Computed values

HfSSe, sheet | HSE06@PBE | theoretical direct gap E_g,dir 2.624 eV
Se2Sn, two-dimensional (2D) nanosheet | DFT-PBEsol | CBM depth below vacuum 5.23 eV